DFT results

[r2SCAN+rVV10] clean (110) surface of molybdenum, reaction MoO2Cl2 → MoOCl2* + O* at a full inhibitor layer of HCOOH (bound by HCOOH → CHO2* + ½ H2; 7.2 per nm²), 1.54 nm² surface unit cell (remark: not checked against measurements; from a constrained structure, not a true saddle): apparent barrier (transition state vs. separated reactants) = -0.48 eV, transition-state energy difference between the inhibited and uninhibited surfaces (inhibited − uninhibited, each at its best site) = 4.68 eV
[rev-vdW-DF2//r2SCAN+rVV10] clean (110) surface of tungsten, reaction HfCp(NMe2)3 → C11H22HfN3* + H* (by C-H scission; HfCp(NMe2)3 = (cyclopentadienyl)tris(dimethylamido)hafnium) at a full inhibitor layer of iodoethane (bound by EtI → C2H4* + I* + ½ H2; 2.7 per nm²), less one molecule per cell,, 1.48 nm² surface unit cell (remark: not checked against measurements; an unconfirmed saddle; the inhibitors move aside, over an unknown barrier; the reference layer relaxed to a lower form): apparent barrier (transition state vs. separated reactants) = -0.40 eV, activation barrier relative to the adsorbed state = 0.69 eV, transition-state energy difference between the inhibited and uninhibited surfaces (inhibited − uninhibited, each at its best site) = 2.26 eV
[HSE06-D3(BJ)//r2SCAN+rVV10] amorphous SiO2 with 4.1 OH per nm², reaction O-H* + HfCp2Cl2 → O-Hf(C5H5)2Cl* + HCl (HfCp2Cl2 = dichlorobis(cyclopentadienyl)hafnium) at a full inhibitor layer of bis(dimethylamino)dimethylsilane (bound by SiMe2(NMe2)2 + H* → SiC4H12N* + C2H7N; 2.1 per nm²), 1.45 nm² cell (remark: not checked against measurements; an unconfirmed saddle; one patch of a glass that a learned potential made; the slab has a lower form): apparent barrier (transition state vs. separated reactants) = 0.95 eV, activation barrier relative to the adsorbed state = 1.90 eV, transition-state energy difference between the inhibited and uninhibited surfaces (inhibited − uninhibited, each at its best site) = 1.41 eV
[optB88-vdW//r2SCAN+rVV10] amorphous Si3N4 surface with 4.3 NH2 nm⁻² and 4.3 NH nm⁻², reaction N-H* + MoO2Br2 → N-MoO2Br* + HBr at a full inhibitor layer of acetylacetone (enol) (bound by Hacac + NH2* → C5H7O2* + NH3; 3.4 per nm²), less one molecule per cell,, 1.16 nm² surface unit cell (remark: not checked against measurements; from a constrained structure, not a true saddle; its edge-sharing tetrahedra may be unusually reactive; one patch of a glass that a learned potential made; the products lie above the transition state; the slab has a lower form): apparent barrier (transition state vs. separated reactants) = 0.13 eV, transition-state energy difference between the inhibited and uninhibited surfaces (inhibited − uninhibited, each at its best site) = 1.03 eV
[optB88-vdW//r2SCAN+rVV10] clean (0001) surface of ruthenium, reaction Ru(C6H6)(chd) → C12H13Ru* + H* (by C-H scission; Ru(C6H6)(chd) = (benzene)(1,3-cyclohexadiene)ruthenium) at a full inhibitor layer of acetic acid (bound by AcOH → C2H3O2* + ½ H2; 7.6 per nm²), less one molecule per cell,, 1.57 nm² surface unit cell (remark: not checked against measurements): apparent barrier (transition state vs. separated reactants) = 1.98 eV, activation barrier relative to the adsorbed state = 2.64 eV, transition-state energy difference between the inhibited and uninhibited surfaces (inhibited − uninhibited, each at its best site) = 4.44 eV, final-state energy with products adsorbed, relative to reactants at infinite separation = 1.53 eV
[rev-vdW-DF2//r2SCAN+rVV10] bare Cu(111), reaction HfCl4 → HfCl3* + Cl* at a full inhibitor layer of butylamine (bound by BuNH2 → C4H10N* + ½ H2; 6.1 per nm²), 1.48 nm² cell (remark: not checked against measurements; an inhibitor lifts off the surface, over an unknown barrier; from a constrained structure, not a true saddle; includes a rearrangement of the surface; the inhibitors move aside, over an unknown barrier): apparent barrier (transition state vs. separated reactants) = 0.37 eV, activation barrier relative to the adsorbed state = 0.63 eV, transition-state energy difference between the inhibited and uninhibited surfaces (inhibited − uninhibited, each at its best site) = 1.01 eV
[r2SCAN+rVV10] amorphous HfO2 with 6.7 OH per nm², reaction O-H* + Hf(NMe2)4 → O-Hf(NMe2)3* + HNMe2 (Hf(NMe2)4 = tetrakis(dimethylamido)hafnium) at a full inhibitor layer of butylamine (bound by BuNH2 + OH* → C4H10N* + H2O; 4.2 per nm²), 1.19 nm² cell (remark: not checked against measurements; a surface atom is drawn up, over an unknown barrier; an unconfirmed saddle; one patch of a glass that a learned potential made): apparent barrier (transition state vs. separated reactants) = 1.65 eV, activation barrier relative to the adsorbed state = 2.39 eV, transition-state energy difference between the inhibited and uninhibited surfaces (inhibited − uninhibited, each at its best site) = 3.70 eV
[r2SCAN+rVV10] amorphous Al2O3 with 7.2 OH per nm², reaction Mo(C6H6)2 → Mo(C6H6)* + C6H6 at a full inhibitor layer of aniline (bound by aniline + OH* → C6H6N* + H2O; 4.5 per nm²), less one molecule per cell,, 1.11 nm² cell (remark: not checked against measurements; a structure isn't fully relaxed; from a constrained structure, not a true saddle; one patch of a glass that a learned potential made; the constraint may raise the top; the slab has a lower form): apparent barrier (transition state vs. separated reactants) = 4.32 eV, transition-state energy difference between the inhibited and uninhibited surfaces (inhibited − uninhibited, each at its best site) = 3.41 eV